Simulation summary

| compound | symmetry | functional | remark | formation enthalpy [eV/atom] |
|---|---|---|---|---|
| GaAlB2P4 | Pmm2 | PBE | doubtful: it includes the strain energy of another functional's geometry | 0.30 |
| GaSTeTl | Fmmm | optB88-vdW | - | -0.17 |
| Hf2AgCd | P4mm | SCAN | - | -0.14 |
| Be<sub>2</sub>Mn | P6<sub>3</sub>/mmc | PBEsol | - | -0.26 |
| BInN<sub>2</sub> | P3m1 | r²SCAN+rVV10 | doubtful: it includes the strain energy of another functional's geometry | 0.39 |
| TiW | Pmmn | PBEsol | - | 0.21 |
| HgMgS<sub>3</sub>Zn | P3m1 | SevenNet-l3i5 (machine-learned potential) | - | -0.59 |
| MgZnO2 | I-42d | LDA | - | -2.33 |
| FPPbSn | Amm2 | SCAN | doubtful: it includes the strain energy of another functional's geometry | -0.63 |
| Ba7CaHf8O24 | Pm-3m | PBEsol | doubtful: it includes the strain energy of another functional's geometry | -3.46 |
| Zr6C5N | P-3m1 | PBEsol | - | -1.13 |
| CaF2-type In<sub>2</sub>Pt | - | PBE | - | -0.47 |
| ordered Ba<sub>0.25</sub>Ca<sub>1.75</sub>ZnS<sub>3</sub> | Pm | PBEsol | - | -1.68 |
| NbTiO4 | P4/mmm | LDA | doubtful: it includes the strain energy of another functional's geometry | -3.07 |
| YNbO<sub>4</sub> (yttrium orthoniobate) | P-4m2 | PBEsol | - | -3.03 |
| CuOSSr | Pm | RPBE | doubtful: it includes the strain energy of another functional's geometry | -1.20 |